Formula & Space group & Case & Method & Remark & Result \\
\hline
Ga2Al2PAs3 & Cm & neutral Al vacancy (next to 2 As and 2 P), 32-atom cell, from the pure elements & r2SCAN meta-GGA & doubtful: a missing or small moment may come from starting with too little spin, or none & ΔE$_f$ 4.82 eV \\
Cd$_4$Zn$_3$S$_4$Se$_3$ & R3m & neutral Zn self-interstitial, 42-site supercell, all Δμ = 0 relative to the elemental phases & PET-OMat-S (machine-learned potential) & - & ΔE$_f$ 2.02 eV \\
Ni$_3$Ge$_2$ (0001) & R$\bar{3}$m & 12.2 Å thick & HISS & - & E$_{vac}$ − E$_F$ 4.80 eV \\
CrRh3 & P63/mmc & (0001) surface, 8.4 Å film & r2SCAN meta-GGA & doubtful & DOS near E$_F$ (about ±0.2 eV) 1.284 states/eV per atom; spin polarization ratio near the Fermi energy 14.62 %; maximum local spin moment 3.461 Bohr magnetons \\
Mg$_2$Nb$_2$O$_7$ & C2/m & - & r2SCAN meta-GGA & - & volume 13.5 Å3/atom \\
ZnCoTe2O6 & P21/c & - & N12 & - & maximum local spin moment 2.479 Bohr magnetons; E$_{mix}$ (ref. CoTeO$_3$ and ZnTeO$_3$, both Pnma) 2.323 meV/atom \\
RuPt$_8$ (110) & I4/mmm & 17.6 Å thick & HSE06 hybrid DFT & doubtful: it includes the strain energy of another functional's geometry & surface energy σ 1.88 J/m2 \\
NdSF (001) & P4/nmm & 6.8 Å thick & MS0 & doubtful: it includes the strain energy of another functional's geometry & surface energy σ 0.48 J/m2 \\
ordered TiCl$_{1.5}$I$_{1.5}$ & Amm2 & Pb at the Ti position, 1 out of 8 & r²SCAN+D3(BJ) & doubtful: the cells may differ in a second way, such as a distortion that only some of them made, so their differences needn't come from the stated change & cell spin magnetic moment 6 Bohr magnetons; maximum local spin moment 1.014 Bohr magnetons \\
Sc2TaNbGe2 & P-4m2 & - & MACE-MPA-0 (machine-learned potential) & - & volume 19.0 Å3/atom \\
V$_6$MnIn & Pm$\bar{3}$ & Zn at the Mn position, 1 out of 4 & r2SCAN meta-GGA & - & substitution energy -0.21 eV \\
Sc$_2$Ag$_3$Ga$_2$ (100) & Cmmm & 10.3 Å thick & HISS & - & calculated E$_g$ 0.00 eV \\
Hf$_2$S$_2$TeSe & - & free-standing 2D crystal & DFT (PBEsol) & doubtful: the reference from which the result counts may be unsound & mixing energy relative to isostructural HfSTe and HfSSe sheets 2.099 meV/atom \\
Ga$_2$BAs$_2$Sb & Imm2 & - & DD-PBE0 & - & calculated E$_g$ 1.05 eV \\
Sc$_2$CoAl$_3$ (10$\bar{1}$0) & P6$_3$/mmc & 9.1 Å thick & DFT (PBEsol) & - & surface energy σ 1.54 J/m2 \\
ZrNi$_2$Si$_2$ & P4/nmm & - & PET-OMat-S (machine-learned potential) & - & elastic tensor component C$_{44}$ 88.30 GPa; Poisson's ratio (Voigt–Reuss–Hill average) 0.340; longitudinal wave speed c$_L$ in a polycrystal 6.214 km/s; v$_t$ (polycrystal) 3.059 km/s; Debye temperature Θ$_D$ from the average sound velocity 427.2 K \\
CoNi$_2$Al$_2$ (001) & I4/mmm & 7.2 Å thick & DFT-LDA & - & DOS near E$_F$ (about ±0.2 eV) 0.654 states/eV per atom \\
Sr$_2$Au$_3$CuGa$_4$ & C222 & neutral vacancy on the Au sublattice (4-fold site), periodic cell with 30 atoms & r²SCAN+SOC & - & DOS near E$_F$ (about ±0.4 eV) 0.424 states/eV per atom \\
In$_4$Al$_3$Sb$_7$ & Imm2 & Pb at the In position (site 2 of 2), 1 out of 8 & DFT (PBEsol) & - & substitution energy 0.91 eV \\
Sc2GaAlN4 & C2/m & (010) surface, 7.7 Å film & r2SCAN meta-GGA & - & calculated E$_g$ 1.27 eV \\
Zn8SSeTe6 & Pmm2 & neutral Te vacancy (site 1 of 3), 32-atom cell, from the pure elements & DFT (PBEsol) & - & ΔE$_f$ 3.02 eV \\
HNiOF & R3m & Bi at the Ni position, 1 out of 7 & r2SCAN meta-GGA & - & cell spin magnetic moment 11 Bohr magnetons; maximum local spin moment 1.621 Bohr magnetons \\
Ti$_4$NiGaN$_2$ & P$\bar{6}$m2 & Ge at the Ga position, 1 out of 4 & r2SCAN meta-GGA & - & length of lattice vector a 2.968 Å; c-axis lattice parameter 12.91 Å; mean dopant-site bond length (CN = 12) 2.856 Å; atomic volume change ΔΩ/Ω$_0$ -0.281 % \\
Ti5Ge3O & P63/mcm & neutral O vacancy, 36-atom cell & HSE06 hybrid DFT & - & DOS near E$_F$ (about ±0.4 eV) 0.409 states/eV per atom \\